DFT results

PBEsol run on Hf2PtGe in P21/m finished: near-Fermi-level density of states (DOS, window half-width ≈ 0.2 eV) = 0.642 states/eV per atom
vdW-DF3-opt1 run on SnSi2 in P6_422 (remark: doubtful) finished: near-Fermi-level density of states (DOS, window half-width ≈ 0.2 eV) = 0.547 states/eV per atom
BEEF-vdW run on Sc2AsTe in R-3m finished: cell volume per atom = 23.3 Å^3/atom
r²SCAN+D3(BJ) run on YLuCl2Br4 in C2, -0.75% biaxial strain in the (001) plane finished: E(ε) − E(0) = 0.637 meV atom⁻¹, mean in-plane stress (negative in compression) = -0.324 GPa
HISS run on Ti2InTe4 in P2/m finished: theoretical energy gap = 0.00 eV
BEEF-vdW run on WTi2IrO8 in Cmm2, at 20 GPa finished: near-Fermi-level density of states (DOS, window half-width ≈ 0.4 eV) = 0.228 states/eV per atom
r²SCAN+D3(BJ) run on TcF6 in R-3 (remark: doubtful) finished: cell volume per atom = 13.4 Å^3/atom
r²SCAN run on BaAuPdGe2 in I-4m2 finished: near-Fermi-level density of states (DOS, window half-width ≈ 0.2 eV) = 0.538 states/eV per atom
PBEsol run on Sr2GeTe4 in P2_1/m finished: lowest q = 0 optical phonon frequency ν_opt (minus sign if imaginary) = -43.98 cm⁻¹
PBEsol run on Pt2PdNi4 in C2/m, spins ferromagnetic finished: near-Fermi-level density of states (DOS, window half-width ≈ 0.4 eV) = 1.497 states/eV per atom, spin polarisation near the Fermi level = -48.87 %, maximum spin magnetic moment on a single atom = 0.731 μB
HSE06 run on V6WFe in Amm2 (remark: doubtful: it includes the strain energy of another functional's geometry) finished: formation energy from the elements = 0.07 eV/atom
AM05 run on Ba2AuAg3Ge4 in P-4m2, on the lattice of Ba2AuAg3Sn4 finished: near-Fermi-level density of states (DOS, window half-width ≈ 0.2 eV) = 0.547 states/eV per atom
PBEsol run on CoNi7Si2Ge2 in Pm, +1% biaxial strain in the (010) plane finished: cell volume per atom = 11.1 Å^3/atom
r²SCAN run on Si4Ge7C5 in Pm finished: near-Fermi-level density of states (DOS, window half-width ≈ 0.4 eV) = 0.198 states/eV per atom
TM run on SrCoCuGa2 in P4/mmm finished: formation energy from the elements = -0.12 eV/atom
HSE06 run on Hf2FePtSb2 in I-42d, +2.4% biaxial strain in the (001) plane, other dimensions held finished: electron band mass = 0.85 m_e